Computed values

DFT (LDA) predicts that Rh at the Pt position (next to 6 Te) in PtSeTe (P3̄m1) (1 in 8) (remark: doubtful: it includes the strain energy of another functional's geometry) has a substitution energy of -0.2 eV.
DFT-PBE gives Zn at the B position (site 4 of 4) in AlB₄N₄P (R3m) (1 in 16) a substitution energy of 3.6 eV.
SevenNet-l3i5 (machine-learned potential) predicts that F at the O position (next to 2 Ge and 1 Si) in ordered Ge₀.₅Si₀.₅O₂ (Cmmm) (1 in 16) has a substitution energy of 0.5 eV.
PET-MAD-S 1.6 (machine-learned potential) gives Sb substituting for As in Pd5InAs (P4/mmm) (1 in 4) a substitution energy of 0.3 eV.
SevenNet-l3i5+D3(BJ) (machine-learned potential) gives Cl substituting for S in Ga4Te2SeS (P3m1) (1 in 4) a substitution energy of -0.2 eV.
DFT-PBE gives Bi at the Ge position (site 5 of 6) in Ge₆SiC (P3m1) (1 in 24) a substitution energy of 1.4 eV.
PET-OMat-S (machine-learned potential) gives Sb at the Si position (site 2 of 2) in SiO₂ (P2₁) (1 in 12) a substitution energy of 6.0 eV.
PET-OMAD-S (machine-learned potential) predicts that Sb substituting for Ta in θ-TaN (P-6m2) (1 in 18) has a substitution energy of 5.3 eV.
DFT-PBEsol gives Cr at the Re position in W₆Re (P1̄) (1 in 4) a substitution energy of 0.0 eV.
PET-OMat-S (machine-learned potential) predicts that Pt at a substitutional site in face-centered cubic Pd (1 in 27) has a substitution energy of -0.1 eV.
PET-OMAD-S (machine-learned potential) gives P at the Se position in cubic PdSe₂ (1 in 16) a substitution energy of -0.2 eV.
DFT-PBEsol predicts that N at the O position (site 1 of 2) in Mg₂ZnO₃ (Immm) (1 in 15) has a substitution energy of 5.3 eV.
r²SCAN+D3(BJ) gives Sb at the Se position in TaWS₂Se₂ (P6̄m2) (1 in 8) a substitution energy of 2.3 eV.
DFT-PBEsol gives P at the O position (site 3 of 3) in ordered Ge₀.₂₅Sn₀.₇₅O₂ (Immm) (1 in 16) (remark: doubtful: it includes the strain energy of another functional's geometry) a substitution energy of 6.1 eV.
r²SCAN+D3(BJ) gives Ga at the Cd position (next to 4 Te) in ordered Mg₀.₅Cd₀.₅S₀.₂₅Te₀.₇₅ (Pmm2) (1 in 8) (remark: doubtful: it includes the strain energy of another functional's geometry) a substitution energy of 1.2 eV.
DFT-PBE predicts that Sb at the Sn position in Co₃InSnS₂ (R3̄m) (1 in 4) has a substitution energy of 0.3 eV.
DFT-r2SCAN gives Te substituting for Cl in Cs2AgSbCl6 (I4/mmm) (1 in 18) (remark: doubtful: it includes the strain energy of another functional's geometry) a substitution energy of 2.8 eV.
DFT-PBE predicts that F substituting for O (next to 2 Hf) in HfZrO4 (P-4m2) (1 in 16) has a substitution energy of 1.8 eV.
DFT-r2SCAN predicts that Pt at the Ru position in RuNiGe₂ (Pmn2₁) (1 in 8) has a substitution energy of 0.0 eV.
DFT-PBE predicts that Bi substituting for Pb in Li3Pb (Fm-3m) (1 in 8) (remark: doubtful: it includes the strain energy of another functional's geometry) has a substitution energy of -0.7 eV.
SevenNet-l3i5 (machine-learned potential) gives Li at the Ni position (9-fold site) in YNiAl (P31m) (1 in 9) a substitution energy of 1.2 eV.
DFT-r2SCAN gives Fe at the vanadium position in Ta₂V₃Mn (R3̄m) (1 in 12) (remark: doubtful: it includes the strain energy of another functional's geometry) a substitution energy of 0.6 eV.
DFT-PBEsol predicts that Nb at the vanadium position in VCr₂O₆ (P4₂/mnm) (1 in 4) has a substitution energy of -1.1 eV.
PW91 predicts that Cl substituting for O (site 1 of 2) in LuIn2GaO6 (R3) (1 in 24) (remark: doubtful: it includes the strain energy of another functional's geometry) has a substitution energy of 3.0 eV.